[HSE06 hybrid DFT] monoclinic Al4SbP3 [P21]: ⟨d⟩ from the P site to its 4 NNs = 2.417 Å